First-principles data

Formula; Symmetry; Method; N(E) within ~0.2 eV of E_F [states/eV per atom]
NiAs-type zirconium monotelluride; P63/mmc; revPBE; 0.398